DFT results

With r2SCAN, we obtain for Co$_2$Pt$_3$ (space group Cmmm) a lowest optical phonon at the zone centre (negative if imaginary) of 70.07 cm⁻¹.
Calculations on Sn$_2$W (space group Fddd) with PBEsol yield a volume of 20.5 Å³ per atom.